Computed values

According to r2SCAN meta-GGA, La2WN3 (Immm) has an absorptive part of the interband relative permittivity at 3 eV of 6.7 and an absorptive part of the interband relative permittivity at 5 eV of 6.9.